First-principles data

| compound | symmetry | case | method | remark | result |
|---|---|---|---|---|---|
| silicon (001) (clean, 2x1 reconstruction) | - | band of the Si-H stretch of SiH2 bonded to Cl and Si (2 modes per cell) at the reacting site after the step SiH3Cl(g) → SiH2Cl* + H* (at the two atoms of one dimer (bare Si and bare Si)), 2.4 nm² per periodic cell | rev-vdW-DF2 | the product may have lower forms | d_avg of the bonds involved in the stretching mode 1.496 angstrom |
| an isolated pair of neutral H and Ga atoms | - | lowest electronic state found, relative to the separate atoms | scalar-relativistic MP2 | not checked against measurements | interaction energy at a separation of 0.25 Å 414.1 eV; interaction energy at a separation of 0.3 Å 267.1 eV; interaction energy at a separation of 0.35 Å 179.9 eV; interaction energy at a separation of 0.4 Å 126.1 eV; interaction energy at a separation of 0.45 Å 91.44 eV; interaction energy at a separation of 0.5 Å 68.18 eV |
| bare (0001) face of ruthenium | - | reaction [C4H11O3P]* + Ru(tmm)(CO)3 → [C4H11O3P]Ru(tmm)(CO)2* + CO (Ru(tmm)(CO)3 = tricarbonyl(trimethylenemethane)ruthenium) at a full inhibitor layer of butylphosphonic acid (bound by BuPO3H2 → PC4H10O3* + ½ H2; 5.7 per nm²), less one molecule per cell,, surface cell area 1.57 nm², p = 10 Pa | transition-state theory on optB88-vdW//r²SCAN+rVV10 | not checked against measurements; from a constrained structure, not a true saddle; the final products' energy is unknown; the reference layer relaxed to a lower form; with estimated vibrations | log10(r_net / s⁻¹) per site at 150 °C, competing reactions neglected -42.0; log10(r_net / s⁻¹) per site at 250 °C, competing reactions neglected -34.2; log10(r_net / s⁻¹) per site at 350 °C, competing reactions neglected -28.9 |
| RuAl | Pm-3m | S trapped at a vacancy of Al, S next to 8 Ru and 6 Al | DFT-r2SCAN | - | nearest S–Ru separation 2.47 angstrom; nearest S–Al separation 3.10 angstrom; off-centre distance of sulfur from the closest ideal aluminum site (vacated) 0.00 angstrom |
| Mo(PF3)4* → Mo(PF3)3* + PF3* on the Si-terminated (10-11) surface of hexagonal MoSi2 | - | - | rev-vdW-DF2 | - | length of the breaking Mo-P bond in the transition state 2.97 angstrom; absolute value of the transition-state imaginary frequency, frozen slab 44 1/cm; total net Bader charge of the adsorbed species in the TS geometry -0.20 e; change in forward activation energy on including zero-point energy -0.04 eV |
| cubic Y2O3 | Ia-3 | Ta on Y's site, on the 24d site with 6 O neighbours at a mean 2.28 Å | r²SCAN with HSE06 band edges | spin-orbit coupling matters here, and is left out; less sure for a partly filled d or f shell; the host's gap may be too narrow | transition level ε(0/2+) measured from the VBM 4.62 eV; transition level ε(0/2+) measured down from the CBM 1.03 eV |
| free pair of neutral calcium and rhenium atoms | - | state: lowest found, energy reference: free atoms | scalar-relativistic Hartree-Fock | not checked against measurements | interaction energy at a separation of 0.7 Å 641.4 eV; interaction energy at a separation of 0.8 Å 382.4 eV; interaction energy at a separation of 0.9 Å 234.0 eV |
| wz-AlN:Mg,Si with 8.33% Mg and 8.33% Si as percentages of all cation sites | - | single-domain (0001) epitaxial film, +3% biaxial strain, alloy modeled by one Al40Mg4Si4N48 SQS | r²SCAN+rVV10 | this method missed its lab check | effective thin-film piezoelectric coefficient d33,f (substrate-clamped, along the surface normal) 7.86 pm/V |
| GaAs | F-43m | coherent twin boundary on (111), a rotation twin, under 3% tensile strain along the plane's normal, counting the work against that constant stress | DFT-r2SCAN | - | expansion normal to the fault plane 0.01 angstrom; potential energy offset for electrons across the fault, cation-face side minus anion-face side -0.002 eV |
| gas-phase ion-pair formation e⁻ + Hf(OtBu)4 → Hf(OtBu)3⁺ + OtBu⁻ + e⁻ | - | - | B2GP-PLYP-D3(BJ)//ωB97X-D3(BJ) | not checked against measurements | thermochemical threshold at 0 K 9.09 eV |
| TiBr4(a) + H(a) → TiBr3(a) + HBr(a) on C54 TiSi2(111) (Si-terminated) | - | - | rev-vdW-DF2 | this method missed its lab check | Ea relative to separately adsorbed reactants 1.26 eV |
| aqueous half-reaction [Ru(C3H4N2)(H2O)5]³⁺ + e⁻ ⇌ [Ru(C3H4N2)(H2O)5]²⁺ | - | ligand, in any protonation state: pyrazole | LC-ωPBE-D3(BJ)/SMD//B3LYP-D4 with no outer waters and a literature proton hydration energy | the same calculation in ωB97M-V/SMD missed its lab check; the method's mean absolute error on like measurements is 0.44 V | standard electrode potential relative to the standard hydrogen electrode (SHE) 0.74 V |
| CoSi | P213, no. 198 | Rh_Si | r²SCAN + defect scattering theory | not checked against measurements; only the initial slope, as a whole at.% may add far less; may not be converged with the cell's size; it's magnetic in only some functionals | residual resistivity increase per at.% of defects, dilute limit 1120 μΩ cm per at.% |
| gaseous GaHEt | - | name: ethylhydridogallium | ωB97M-V without VV10//ωB97X-D3(BJ) | not checked against measurements | mean static electronic polarizability ⟨α⟩ 9.80 Å³ |
| gas-phase dissociative ionization e⁻ + SiMeCl3 → SiCl3⁺ + CH3 + 2 e⁻ | - | - | B2GP-PLYP-D3(BJ)//ωB97X-D3(BJ) | not checked against measurements | thermochemical threshold at 0 K 11.76 eV |
| RhSi | Pnma | B migration by the interstitial mechanism, in the fastest direction, along [100] | RPBE + harmonic transition-state theory on rescaled r²SCAN geometries and vibrations | not checked against measurements | common logarithm of the diffusion constant in m² s⁻¹ at 100 °C -17.9; common logarithm of the diffusion constant in m² s⁻¹ at 400 °C -12.7; common logarithm of the diffusion constant in m² s⁻¹ at 800 °C -10.4; diffusion Ea (local Arrhenius slope, 400 °C) 0.85 eV; common logarithm of the diffusion frequency factor D₀ in m²/s at 400 °C -6.4 |
| GaF3(01-12) with one added GaF3 unit | - | reaction Ga* + 3 F* + 2 HCl(g) → GaFCl2(g) + 2 HF(g) at the added Ga atom (originally bonded to 6 F), 2.01 nm² slab cell | RPBE//r²SCAN+rVV10 | r2SCAN+rVV10 missed its lab check on which materials etch | ΔE_rxn per atom removed (overall reaction) 0.19 eV |
| wurtzite Al0.75Sc0.25N with Y on 8.33% of the cation sites | - | stress-free, one quasi-random Al32Sc12Y4N48 cell | r²SCAN+rVV10 | - | mean Born effective charge of Al, ⊥ c 2.63 e; mean Z*33 of Al (3 ∥ c) 2.74 e; mean Born effective charge of Y, ⊥ c 3.20 e; mean Z*33 of Y (3 ∥ c) 3.35 e; mean Born effective charge of Sc, ⊥ c 3.01 e; mean Z*33 of Sc (3 ∥ c) 3.29 e |
| gas-phase ion-pair formation e⁻ + AlMe(dmae) → Al(dmae)⁺ + CH3⁻ + e⁻ | - | dmae: 2-dimethylaminoethoxo | PBE0-D3(BJ)//ωB97X-D3(BJ) | not checked against measurements | thermochemical threshold at 0 K 8.64 eV |
| α-Al2O3 (surface orientation (0001), no adsorbates) | - | ordered monolayer of the phosphonic acid C12H11O3P (R-PO(OH)2 → RPO3H* + H*, R = biphenyl-4-yl, H* on a surface anion), 3.41 molecules per square nanometre, with 2 in the computational cell | r²SCAN+rVV10 on rev-vdW-DF2 geometries | not checked against measurements; protons moved, so the layer isn't quite the equation's product; includes a rearrangement of the surface | ΔE_rxn per molecule (vs uncoated surface + gas, negative if favourable) -4.31 eV |
| Ta3B2 | P4/mbm, no. 127 | - | RPBE + Boltzmann transport | the same calculation in r2SCAN missed its lab check | ρa(295 K), phonon-limited 12.0 micro-ohm cm; phonon-limited electrical resistivity along c at 295 K 7.08 micro-ohm cm; ρph,avg at 295 K (average over directions) 9.76 micro-ohm cm |
| a-InGaZnO (In:Ga:Zn = 2:2:1) | - | Zn atom (bonded to 5 O; 3.14 Å from the defect) at interstitial H (charge +1; as a hydroxyl; nearest metals Ga at 2.5 Å, Zn at 2.6 Å, In at 2.8 Å, In at 2.8 Å and In at 3.0 Å) | HSE06 on r²SCAN geometries | such values missed their lab check; a learned potential made the glass | QCC C_Q for Zn-67 8.7 MHz |
| uncovered (-111) face of HfO2 in the monoclinic phase | - | one impact of a neutral 5 eV O atom, incident along the normal, aimed at a point 0.1 Å from the highest Hf atom, on a line that passes 1.69 Å from O at the top and 0.10 Å from Hf 0.9 Å below the top, slab at 0 K | r²SCAN molecular dynamics | one trajectory, not a mean | peak depth of the impinging O relative to the slab's highest atom (negative on the vacuum side) -0.61 angstrom; r_min(projectile–Hf) over the trajectory 1.53 angstrom; r_min(projectile–O) over the trajectory 1.40 angstrom |
| gas-phase ion-pair formation e⁻ + CoCp(C2H4)2 → Co(C2H4)2⁺ + Cp⁻ + e⁻ | - | - | ωB97M-V//ωB97X-D3(BJ) | not checked against measurements | thermochemical threshold at 0 K 6.80 eV |